[DD-r²SCAN] zinc-blende InP [F-43m], Au on In's site, net spin 1 μB at charge -1 and 0 μB at charge -2 (remark: such values missed their lab check): reorganisation energy λ for q = -1, starting at the q = -2 equilibrium geometry = 0.14 eV, dimensionless Huang–Rhys coupling constant S for the defect relaxing in charge state -1 from its charge -2 geometry = 9.8, effective phonon energy ħΩ in charge state -1, along the -1/-2 configuration coordinate = 12 meV, reorganisation energy λ for q = -2, starting at the q = -1 equilibrium geometry = 0.14 eV, dimensionless Huang–Rhys coupling constant S for the defect relaxing in charge state -2 from its charge -1 geometry = 10, effective phonon energy ħΩ in charge state -2, along the -1/-2 configuration coordinate = 12 meV
[DFT-r2SCAN] amorphous InGaZnO4, O atom (neighbours Ga at 1.85 Å (which has 4 O), Zn at 1.94 Å (4 O), Zn at 1.98 Å (4 O); 2.39 Å from the defect) at interstitial H (charge 0; as H on metal; nearest metals Zn at 2.0 Å, Ga at 2.3 Å, Ga at 2.5 Å, Zn at 2.6 Å and Zn at 2.7 Å) (remark: a learned potential made the glass; the structure isn't a minimum in HSE06; this form is never the stable one in HSE06): ¹⁷O a_iso = -21.3 MHz, oxygen-17 principal hyperfine parameter A of smallest magnitude = -11.1 MHz, principal ¹⁷O HFCC (middle in magnitude) = -11.6 MHz, principal value of A(¹⁷O) with the largest magnitude = -41.2 MHz
[RPBE on rescaled r²SCAN geometries] cobalt disilicide (CoSi₂) [No. 225], suspended (100)-oriented film, 0.71 nm in thickness,, 5 atomic layers, both faces Si-terminated, with 7.1 H atoms/nm² adsorbed in an ordered layer on the top face, 300 K, current along [011] (remark: not checked against measurements): conductance per unit width in the ballistic limit (Fermi energy shifted by -0.2 eV) = 7.06 G₀/nm, conductance per unit width in the ballistic limit (Fermi energy shifted by -0.1 eV) = 6.72 G₀/nm, conductance per unit width in the ballistic limit (Fermi energy shifted by +0.1 eV) = 7.37 G₀/nm, conductance per unit width in the ballistic limit (Fermi energy shifted by +0.2 eV) = 8.12 G₀/nm
[ωB97M-V//ωB97X-D3(BJ)] the gas-phase dissociation Zn(CF3)2⁺ → Zn(CF3)⁺ + CF3 (remark: not checked against measurements): E_diss at 0 K = 0.94 eV